Simulation summary

Within DFT (PBEsol), the (110) surface of Cu2HgGeS2Te2 (Fmm2) (8.7 Å film) (remark: doubtful: the cells may differ in a second way, such as a distortion that only some of them made, so their differences needn't come from the stated change) is found to have a surface energy of 0.44 J/m².
Within TM, the tetragonal Sc₂RuZn₄(1 0 0) surface (No. 129) (film thickness 16.7 Å) (remark: doubtful: it includes the strain energy of another functional's geometry) is found to have a surface energy of 1.91 J/m².
Within DFT-LDA, In substituting for Ag in AuAg2Sn (P4/mmm) (1 in 16) (remark: doubtful: it includes the strain energy of another functional's geometry) is found to have a substitution energy of 0.09 eV.
monoclinic CoPtSi₂ (No. 4) was studied in DFT (PBEsol), where its computed band gap equals 0.00 eV.